Q: What does r²SCAN give for CdHg<sub>3</sub>Se<sub>4</sub> (R3m) (under 0.5 GPa)?
A: The lowest optical phonon at the zone centre (negative if imaginary) is 17.75 cm⁻¹.

Task: estimate the GGA-PBEsol result for Rb<sub>3</sub>CO<sub>3</sub>F (P6<sub>3</sub>/m).
Answer: static permittivity 10.0

Q: What does PBEsol+DMFT give for NiAuTe (P4/nmm)?
A: The largest lasting moment of a d shell in the paramagnet is 0.101 μB, the largest instantaneous moment of a d shell is 0.967 μB and the mass enhancement of the quasiparticles is 1.351.

Task: estimate the HSE06 result for Y<sub>3</sub>Fe<sub>2</sub>Cd (P4/mmm) (constrained to the Y<sub>3</sub>Fe<sub>2</sub>Zn lattice).
Answer: calculated band gap 0.00 eV

Task: estimate the PET-OMat-S (machine-learned potential) result for KRuSe<sub>2</sub> (R3m).
Answer: shear modulus (Hill average) 20.18 GPa, Young's modulus (Hill average) 53.43 GPa, elastic constant C11 81.46 GPa, elastic constant C12 38.74 GPa, elastic constant C13 37.70 GPa and elastic constant C33 66.79 GPa

Q: What does PET-OMat-S (machine-learned potential) give for NbAg4 (I4/m)?
A: The shear modulus (Hill average) is 27.44 GPa, the Young's modulus (Hill average) is 76.07 GPa, the elastic constant C11 is 132.9 GPa, the elastic constant C12 is 90.47 GPa, the elastic constant C13 is 106.8 GPa and the elastic constant C33 is 133.5 GPa.

Task: estimate the MACE-MPA-0 (machine-learned potential) result for Rb<sub>2</sub>SBr<sub>4</sub>I<sub>2</sub> (C2/m).
Answer: volume 37.9 Å³ per atom

Task: estimate the GGA-PBEsol result for Rb2Ca2SbBi (P4mm) (+3% uniaxial strain along [100]) (remark: without LO-TO splitting).
Answer: top optical phonon 191 cm⁻¹

Q: What does SCAN+rVV10 give for Ca2CdWO6 (R3, rhombohedral)?
A: The volume is 13.1 Å³ per atom.

Task: estimate the SCAN result for Sc4Bi3SbSe4 (I4mm) (remark: doubtful: it includes the strain energy of another functional's geometry).
Answer: energy of mixing from ScSbSe and ScBiSe in the P4/nmm structure 2.799 meV/atom

Q: What does HSE12 give for TiTa<sub>2</sub>C<sub>3</sub> (C2/m)?
A: The density of states within about 0.4 eV of the Fermi level is 0.220 states/eV per atom.

Q: What does LDA give for ZrVO<sub>4</sub> (Pc)?
A: The net moment is 0.17 μB per atom.

Task: estimate the r²SCAN+SOC result for VWAl (I4mm).
Answer: density of states within about 0.2 eV of the Fermi level 0.502 states/eV per atom and mean Fermi velocity 3.269 10⁵ m/s

Q: What does LDA give for Nb2AgC (R-3m)?
A: The volume is 14.6 Å³ per atom.

Q: What does GGA-PBEsol give for InAlP2 (P-4m2) (+1% biaxial strain in the (110) plane)?
A: The volume is 23.0 Å³ per atom.

Task: estimate the optB88-vdW result for Tl3H2F (Immm) (at 1.5 GPa).
Answer: volume 20.2 Å³ per atom

Task: estimate the r²SCAN result for CsLiCdS<sub>2</sub> (I-4m2).
Answer: hole mass (harmonic mean over directions) 0.929 m_e

Task: estimate the MACE-MPA-0 (machine-learned potential) result for Nb<sub>2</sub>CrMn (Fm-3m).
Answer: volume 14.7 Å³ per atom

Q: What does vdW-DF-cx give for ZrMo<sub>2</sub>C (Cmmm) (remark: doubtful: it includes the strain energy of another functional's geometry)?
A: The energy of formation is -0.25 eV per atom.

Task: estimate the PBEsol+DMFT result for HfMnGe (P-62m).
Answer: largest lasting moment of a d shell in the paramagnet 2.305 μB and largest instantaneous moment of a d shell 2.875 μB

Q: What does GGA-PBEsol give for SrIn<sub>2</sub>Se<sub>4</sub> (I422)?
A: The static permittivity is 13.8.

Task: estimate the r²SCAN+D3(BJ) result for ZnSnF<sub>6</sub> (R-3) (ε<sub>biax</sub> = -3% in the (0001) plane).
Answer: calculated smallest direct gap 4.691 eV

Task: estimate the rev-vdW-DF2 result for PbSc<sub>2</sub>S<sub>4</sub> (R-3m).
Answer: energy of formation -1.63 eV per atom

Q: What does HSE06 give for BeO<sub>2</sub> (Pa-3) (ε<sub>biax</sub> = +1% in the (001) plane)?
A: The calculated band gap is 6.47 eV.